Simulation summary

Hf$_2$Ti$_3$CN$_4$ in I4mm, (110) surface plane, 6.5-Å-thick slab
functional: r2SCAN+SOC
density of states within about 0.2 eV of the Fermi level: 0.347 states/eV per atom

Sr2Cu3Al6, (10-10) film, about 13 Å thick (on the ordered crystal's own axes)
functional: MGGAC
density of states within about 0.2 eV of the Fermi level: 0.304 states/eV per atom

palladium copper germanide (Pd$_6$Cu$_5$Ge) in Cmmm, (010) surface plane, 6.3-Å-thick slab
functional: r2SCAN+D3(BJ)-ATM
remark: doubtful
density of states within about 0.2 eV of the Fermi level: 0.371 states/eV per atom

Zr-Pt-Au-Al compound Zr$_3$Pt$_2$AuAl$_3$ in P$\bar{6}$2m, (10$\bar{1}$0) surface plane, 11.8-Å-thick slab
functional: DFT (PBEsol)
density of states within about 0.2 eV of the Fermi level: 0.611 states/eV per atom